Calculations on C on O's site next to Ca on Zr's site in monoclinic ZrO2 (P21/c) (charge -1, spin 1/2, on the O site with 3 Zr at a mean 2.09 Å, about C1 symmetry, nucleus: Zr with 6 O at 2.05 to 2.31 Å and 1 C at 2.25 Å, 2.25 Å from the atom with the most spin) with r2SCAN on HSE06 geometries (remark: the sign means little, as η is near 1) yield a quadrupole coupling eQVzz/h of ⁹¹Zr of -26.2 MHz. Calculations on a nitrogen-on-oxygen substitution complexed with a tungsten-on-hafnium substitution in HfZrO₄ (Pc, no. 7) (polar orthorhombic phase, Hf and Zr in alternate (001) planes, charge 0, spin 1/2, on the O site with 2 Hf and 1 Zr at a mean 2.11 Å, about C1 symmetry, nucleus: Zr with 7 O at 2.04 to 2.28 Å, 3.4 Å from the atom with the most spin) with r2SCAN on HSE06 geometries (remark: not checked against measurements) yield a quadrupole coupling eQVzz/h of ⁹¹Zr of -21.2 MHz. With DFT-HSE06, we obtain for a nitrogen-on-oxygen substitution complexed with a nitrogen-on-oxygen substitution in ZrSiO₄ (I4₁/amd, no. 141) (charge -1, spin 1/2, about C1 symmetry, nucleus: Zr with 2 N at 2.04 to 2.26 Å and 6 O at 2.17 to 2.38 Å, 2.26 Å from the atom with the most spin) (remark: this charge is never the stable one) a quadrupole coupling eQVzz/h of ⁹¹Zr of -43.2 MHz, a field-gradient asymmetry η of 0.87, a net spin on the atom (in its Voronoi cell) of -0.023 electrons, a net s spin on the atom (in its PAW sphere) of -0.003 electrons, a net p spin on the atom (in its PAW sphere) of -0.001 electrons and a net d spin on the atom (in its PAW sphere) of -0.018 electrons. With DD-PBE0 on HSE06 geometries, we obtain for an yttrium-on-hafnium substitution complexed with a zirconium-on-hafnium substitution in ferroelectric orthorhombic HfO₂ (charge +1, spin 1, about C1 symmetry, nucleus: Zr with 7 O at 2.03 to 2.26 Å, part of the defect, 4.37 Å from the atom with the most spin) (remark: the electron may be partly the host's own) a quadrupole coupling eQVzz/h of ⁹¹Zr of -17.0 MHz and a net spin on the atom (in its Voronoi cell) of 0.000 electrons.